Computed values

Task: estimate the r²SCAN+rVV10 result for the reaction Ru(EtCp)2 → C14H17Ru* + H* (by C-H scission; Ru(EtCp)2 = bis(ethylcyclopentadienyl)ruthenium) at a full inhibitor layer of (dimethylamino)trimethylsilane (bound by SiMe3(NMe2) → SiC5H14N* + ½ H2; 2.0 per nm²) on Cu (100), bare (A = 1.01 nm² per cell) (remark: not checked against measurements).
Answer: transition-state energy (relative to the separated reactants) 1.17 eV, shift of the transition-state energy by the inhibitor (inhibited less uninhibited surface, each at its best site) 1.30 eV and reaction energy (from the separated reactants to the adsorbed products) 0.60 eV

Q: What does transition-state theory on r²SCAN+rVV10 give for dimethylbis(methylcyclopentadienyl)hafnium adsorbed on a full inhibitor layer of aniline (bound by aniline → C6H6N* + ½ H2; 1.9 per nm²) on Ru (0001), bare (1.57 nm² periodic slab, gas held at 10 Pa) (remark: not checked against measurements; with estimated vibrations)?
A: The log10 of the equilibrium fractional coverage by the intact molecule, ignoring reactions (250 °C) is -5.4.

Task: estimate the transition-state theory on HSE06-D3(BJ)//r²SCAN+rVV10 result for methoxo(methyl)bis(methylcyclopentadienyl)hafnium adsorbed on OH- and H-passivated Si(100)-(2×1) with one of each on every dimer and the OH groups lined up on a single side of the row (1.18 nm² periodic slab, gas held at 10 Pa) (remark: not checked against measurements).
Answer: log10 of the equilibrium fractional coverage by the intact molecule, ignoring reactions (250 °C) -6.4

Task: estimate the optB88-vdW//r²SCAN+rVV10 result for tricarbonyl(trimethylenemethane)ruthenium adsorbed on a full inhibitor layer of ethanol (bound by EtOH + OH* → C2H5O* + H2O; 4.5 per nm²) on hydroxylated monoclinic ZrO2(-111), with 4.5 bridging OH per nm² (1.33 nm² cell) (remark: not checked against measurements).
Answer: molecular adsorption energy (negative if bound) -0.67 eV